When orthorhombic Li₂CdSnS₄ (Pmn2₁, no. 31) is calculated with r2SCAN, the lowest antisite pair formation energy is 0.28 eV.
We ran HSE06 on In24RhSi23O72 (C2) and found that its calculated bandgap energy is 2.02 eV.
When chalcopyrite ZnSnP2 (I-42d) is calculated with DD-RSH-CAM with spin-orbit coupling, the calculated bandgap energy is 1.78 eV. Experiment gives it a band gap of 1.45 eV (chalcopyrite).
When interstitial Ga in γ-Ca2SiO4 (Pnma) is calculated with r2SCAN (remark: may include the filling of a band), the binding energy (BE) of one additional Ga atom is -4.57 eV.